At the r²SCAN on r²SCAN+rVV10 geometries level, a surface Al atom (bonded to 3 O, and to As of the adsorbate; 0.2 Å above the adsorbate-free surface's top heavy atom) beside intact adsorbed AsH3 on bare α-Al2O3 (0001) substrate (adsorbate coverage of 0.73 per nm²) shows a ground-state Bader charge of Al of 2.44 e and a Q_Bader of Al (final state, incl. core-hole charge) of 2.79 e.
At the r²SCAN on r²SCAN+rVV10 geometries level, an Al atom (in AlCl2; bonded to 2 Cl, and to 2 N of the surface) of the adsorbed product of the step N-H* + AlCl3 → N-AlCl2* + HCl on AlN(10-10) fully covered with Al-NH2 and N-H groups (one NH2 per top Al, one H per top N) (adsorbate coverage of 1.08 per nm²) (remark: the product may have lower forms) shows a ground-state Bader charge of Al of 2.40 e, a Q_Bader of Al (final state, incl. core-hole charge) of 2.62 e and a core-hole-induced increase in the adsorbate's Bader electron count (overestimates CT) of 0.43.